DFT results

We ran DFT (r2SCAN) on Pd2PtGa (P4/mmm) and found that its average interband ε₂ between 800 and 2500 nm is 28.
We ran DFT (r2SCAN) on Cu4ZnS4 (I-42m) and found that its average interband ε₂ between 800 and 2500 nm is 4.1.
We ran DFT (r2SCAN) on orthorhombic Y3Au4Sn4 (Immm) and found that its average interband ε₂ between 800 and 2500 nm is 29.
When monoclinic Ta5Al3 (C2/m) is calculated with DFT (r2SCAN), the average interband ε₂ between 800 and 2500 nm is 39.